First-principles data

With GGA-PBEsol, we obtain for tetragonal ordered Ga0.5Al0.5As (P-4m2) (constrained to the GaAlP2 lattice) a mean nearest-neighbour distance of 2.362 Å and a mean distance d_avg of the 4 nearest atoms from the As site of 2.362 Å.